Calculated properties

compound  space group  system  theory  remark  result
W3MoS4Te4  Pm  neutral S vacancy (site 4 of 4), 24-atom cell, from the pure elements  r²SCAN+rVV10  doubtful: it includes the strain energy of another functional's geometry  defect formation energy 2.65 eV
ZrPtSi<sub>2</sub>  #51  neutral point defect Zr<sub>Pt</sub>, 32-site supercell, all Δμ = 0 relative to the elemental phases  DFT-LDA  -  defect formation energy 0.75 eV
Li2Zn2AsP  P-4m2  -  BLYP  -  Hill-averaged shear modulus G<sub>H</sub> 39.53 GPa; isotropic Young's modulus in the Voigt–Reuss–Hill (VRH) scheme 93.93 GPa; formation energy referenced to the F-43m phases of LiZnAs and LiZnP 5.228 meV atom⁻¹; isotropic Poisson ratio (VRH) 0.188; aggregate compressional wave velocity V<sub>P</sub> 5.133 km/s; aggregate shear-wave velocity V<sub>S</sub> 3.181 km/s
GaAlP2  P3m1  (11-20) surface, 9.6 Å film  optB88-vdW  -  ionization energy 5.66 eV
SnGeSeTe(11-20) surface  #160  slab thickness = 8.3 Å  PET-MAD-S 1.6 (machine-learned potential)  -  γ<sub>surf</sub> 0.28 J m-2
zinc-blende ZnSe  F-43m  neutral Se vacancy, 32-atom cell, Zn-rich  SevenNet-0+D3(BJ) (machine-learned potential)  -  defect formation energy 2.45 eV
ScBSO<sub>2</sub>  #9  -  GGA-PBE  -  mean nearest-neighbour (NN) separation for oxygen 1.377 angstrom; mean nearest-neighbour (NN) separation for sulfur 1.837 angstrom
MgO  -  point defect In<sub>Mg</sub>, 1 of 16 replaced  WC  doubtful: it includes the strain energy of another functional's geometry  substitution energy 5.44 eV